DFT results

Q: What does GGA-PBE give for Nb₃CoNi₇ (space group #8)?
A: The mean distance from Co to its 12 nearest neighbours is 2.593 Å and the mean distance from Ni to its 12 nearest neighbours is 2.612 Å.